DFT results

According to r²SCAN, F on O's site in ZrSiO4 (space group I41/amd) has an unpaired electron number in the q = +1 state of 0.0, an unpaired electron number in the q = 0 state of 1 and an unpaired electron number in the q = -1 state of 0.0.
At the r²SCAN level, P$_\text{N}$ in AlN (aluminium nitride) shows an unpaired electron number in the q = +6 state of 0.0, an unpaired electron number in the q = +4 state of 0.0, an unpaired electron number in the q = +3 state of 1, an unpaired electron number in the q = +1 state of 1 and an unpaired electron number in the q = 0 state of 0.0.
At the r2SCAN+rVV10 level, P$_\text{N}$ in h-boron nitride (space group P6$_3$/mmc) shows an unpaired electron number in the q = +1 state of 1, an unpaired electron number in the q = 0 state of 0.0, an unpaired electron number in the q = -1 state of 1, an unpaired electron number in the q = -2 state of 0.0 and a P local moment for q = -1 (PAW sphere) of -0.02 μ_B.
At the r²SCAN level, La$_\text{Al}$ in ScAl$_7$N$_8$ (space group Cm) (an ordered alloy, on the 2a site with 4 N neighbours at a mean 1.91 Å) shows an unpaired electron number in the q = +1 state of 1, an unpaired electron number in the q = 0 state of 0.0, an unpaired electron number in the q = -1 state of 1 and a La local moment for q = -1 (PAW sphere) of 0.15 μ_B.
At the r²SCAN level, Ag on Si's site in zinc-blende GeSi (space group F-43m) (remark: the spin is unsure) shows an unpaired electron number in the q = +1 state of 0.0, an unpaired electron number in the q = 0 state of 1, an unpaired electron number in the q = -1 state of 0.0, an unpaired electron number in the q = -2 state of 1, an Ag local moment for q = 0 (PAW sphere) of 0.11 μ_B and an Ag local moment for q = -2 (PAW sphere) of 0.12 μ_B.
At the r²SCAN level, Mo$_\text{i}$ in tetragonal hafnium(IV) oxide (remark: the spin is unsure; a lower state may be missing) shows an unpaired electron number in the q = +6 state of 0.0, an unpaired electron number in the q = +5 state of 1, an unpaired electron number in the q = +4 state of 0.0, an unpaired electron number in the q = +3 state of 1, an unpaired electron number in the q = +2 state of 0.0 and an unpaired electron number in the q = +1 state of 1.
At the r²SCAN level, W$_\text{C}$ in 3C-carborundum (remark: the spin is unsure) shows an unpaired electron number in the q = +4 state of 0.0, an unpaired electron number in the q = +2 state of 0.0 and an unpaired electron number in the q = +1 state of 1.
According to r2SCAN+rVV10, Au on In's site in zinc-blende InAs (space group F-43m) (remark: the spin is unsure) has an unpaired electron number in the q = -1 state of 1 and an Au local moment for q = -1 (PAW sphere) of 0.14 μ_B.
At the r²SCAN level, Mo on Pb's site in Pb2ZrTiO6 (space group R3m) (on the 3a site with 9 O neighbours at a mean 2.77 Å) (remark: a lower state may be missing; the spin is unsure) shows an unpaired electron number in the q = +4 state of 0.0, an unpaired electron number in the q = +3 state of 1, an unpaired electron number in the q = +2 state of 2, an unpaired electron number in the q = +1 state of 3, an unpaired electron number in the q = -1 state of 3 and an unpaired electron number in the q = -2 state of 2.
At the r²SCAN level, Cu$_\text{Al}$ in AlAs (aluminium arsenide) (remark: the spin is unsure) shows an unpaired electron number in the q = -1 state of 1 and an unpaired electron number in the q = -2 state of 0.0.
At the r²SCAN level, H$_\text{O}$ in cuprite red copper oxide shows an unpaired electron number in the q = +1 state of 0.0, an unpaired electron number in the q = 0 state of 1, an unpaired electron number in the q = -1 state of 0.0 and a H local moment for q = 0 (PAW sphere) of 0.05 μ_B.
According to r²SCAN, Li$_\text{Ta}$ in B-ditantalum pentoxide (remark: the spin is unsure) has an unpaired electron number in the q = +2 state of 2, an unpaired electron number in the q = +1 state of 1, an unpaired electron number in the q = 0 state of 0.0, an unpaired electron number in the q = -1 state of 1, an unpaired electron number in the q = -2 state of 0.0 and an unpaired electron number in the q = -4 state of 0.0.
At the r²SCAN level, interstitial Cl in wurtzite BeO (space group P63mc) (remark: the spin is unsure; a lower state may be missing; the guest may have taken a host atom's site) shows an unpaired electron number in the q = +1 state of 0.0 and an unpaired electron number in the q = -1 state of 0.0.
According to r2SCAN+rVV10, Si$_\text{i}$ in romarchite (tin(II) oxide) (remark: a lower state may be missing; the spin is unsure) has an unpaired electron number in the q = +1 state of 1 and a Si local moment for q = +1 (PAW sphere) of 0.00 μ_B.
According to r²SCAN, Cr$_\text{Zr}$ in tetragonal zirconium(IV) oxide has an unpaired electron number in the q = +2 state of 0.0, an unpaired electron number in the q = +1 state of 1, an unpaired electron number in the q = 0 state of 2, an unpaired electron number in the q = -1 state of 3 and an unpaired electron number in the q = -2 state of 4.
According to r²SCAN, Pb$_\text{Ga}$ in α-gallium sesquioxide has an unpaired electron number in the q = +1 state of 0.0, an unpaired electron number in the q = 0 state of 1, an unpaired electron number in the q = -1 state of 0.0 and a Pb local moment for q = 0 (PAW sphere) of 0.26 μ_B.